Compound & Space group & Functional & Theoretical band gap [eV] \\
\hline
Sr3SnO4 & Amm2 & HSE06 hybrid DFT & 2.83 \\